DFT results

mBJ gives cuprite red copper oxide a computed widest gap near the Fermi level of 0.814 eV and a computed gap between filled and empty levels of 0.814 eV. In the lab, it shows a band gap of 2.2 eV (cuprite).